First-principles data

At the PBEsol level, a 2D form of GeSSb2Te3 (remark: doubtful) shows an EA of 4.25 eV.

According to PBEsol, fluorite CaF2(111) surface (9.4 Å film) has an EA of 1.33 eV.

According to LDA, the (110) surface of diamond cubic Si (Fd-3m) (15.4 Å film, hydrogen-capped) has an EA of 4.00 eV.

At the PBEsol level, ordered In0.5Ga0.5P0.5As0.5(010) surface (Cm) (10.2 Å film) shows an EA of 4.23 eV.

According to PBEsol, CGe3(11-20) surface (P3m1) (7.2 Å film) has an EA of 4.48 eV.

At the PBE0@PBE level, ordered Ga0.4Al0.6As(100) surface (Imm2) (6.1 Å film) shows an EA of 4.43 eV.

At the PBE0@PBE level, ordered Ga0.5Al0.5As(100) surface (C2) (8.1 Å film) shows an EA of 3.52 eV.

According to LDA, a sheet of SnAsSe3 (R-3) (2 layers) has an EA of 4.78 eV.

According to PBEsol, a 2D form of GeSb2SeTe3 (remark: doubtful) has an EA of 4.82 eV.

At the HSE06@PBE level, β-GaInO3(100) surface (19.0 Å film) shows an EA of 4.55 eV.

At the r2SCAN+rVV10 level, a sheet of MoSeTe (P63mc) (3 layers) (remark: doubtful) shows an EA of 5.69 eV.

At the HSE06@PBE level, the (11-20) surface of Al2PSb (P3m1) (10.2 Å film) shows an EA of 3.76 eV.

At the PBE level, ordered Si0.5Ge0.5(100) surface (Pmma) (7.9 Å film, hydrogen-capped) shows an EA of 3.33 eV.

At the PBEsol level, LaO8V2Y(100) surface (I-4m2) (3.6 Å film) shows an EA of 3.55 eV.

At the LDA level, the (100) surface of HPbOBr (Pnma) (3.6 Å film) shows an EA of 3.68 eV.

As measured, In2O3 (Ia-3) has an electron affinity of 4.5 eV. According to PBEsol, rh-In2O3(0001) surface (9.7 Å film) has an EA of 5.09 eV.

At the PBE level, the (100) surface of In3Ga2P5 (I-4m2) (8.2 Å film) shows an EA of 3.91 eV.

According to rev-vdW-DF2, a 2D form of CdP2S6Sn (R-3) (1 layer) has an EA of 3.97 eV.

Experimentally, SnS2 (P-3m1) has an electron affinity of 4.16 eV (single crystal, 300 K, slight surface contamination, possible band bending, XPS and IPES). At the PBE+D3(BJ) level, a sheet of 2H-SnS2 (P-3m1) (2 layers) shows an EA of 5.23 eV.

When BN (cubic, F-43m) is measured, the electron affinity is -0.3 eV. At the PBE level, w-BN(10-10) surface (P63mc) (8.9 Å film) shows an EA of 2.59 eV.

According to HSE06, a 2D form of GeSe has an EA of 3.16 eV.

According to PBE, scheelite-type CaO4W(001) surface (8.6 Å film) has an EA of 3.67 eV.

At the LDA level, ordered In0.5Al0.5P0.5As0.5(11-20) surface (P3m1) (10.3 Å film) shows an EA of 4.29 eV.

According to HSE06@PBE, a 2D form of ordered W0.5Mo0.5SSe (Cm) (1 layer) has an EA of 3.32 eV.